{"compound": "diamond (C)", "system": "Cl_{C} center, charge -1, spin 1, about C2v symmetry, nucleus: Cl with 4 C at 1.73 to 2.08 Å, part of the defect, 2.08 Å from the atom with the most spin", "method": "DFT-HSE06", "remark": "the isotropic part lacks core polarization; in a test radical the isotropic part was over 25% off the all-electron value", "³⁵Cl A-tensor eigenvalue with the smallest absolute value [MHz]": 225, "principal component of A(³⁵Cl) with the second-largest magnitude [MHz]": 272, "chlorine-35 hyperfine interaction principal value of greatest magnitude [MHz]": 284}
{"compound": "4H-SiC", "system": "nearest-neighbor Vac_{Si}–Cl_{C} pair, 4H polytype, charge +2, spin 3/2, on the hexagonal site of Si and the quasi-cubic site of C, about Cs symmetry, nucleus: Cl with 3 Si at 2.29 to 2.34 Å, part of the defect, 3.04 Å from the atom with the most spin", "method": "DFT-HSE06", "remark": "a state with opposed spins is lower; the ground state is unsure; the isotropic part lacks core polarization; in a test radical the isotropic part was over 25% off the all-electron value", "³⁵Cl A-tensor eigenvalue with the smallest absolute value [MHz]": 16.2, "principal component of A(³⁵Cl) with the second-largest magnitude [MHz]": 16.5, "chlorine-35 hyperfine interaction principal value of greatest magnitude [MHz]": 22.4}